Cl on a Ru site at the Σ7 (321)[-111] symmetric tilt grain boundary of CsCl-structured RuAl (solute swapped for a Ru atom 2.1 Å from the plane of the boundary, one per 1.00 nm² of boundary area) was studied in r2SCAN (remark: not checked against measurements), where its bulk-to-segregation-site energy difference for the solute, substitutional in bulk RuAl as reference (negative = exothermic segregation) equals -1.10 eV.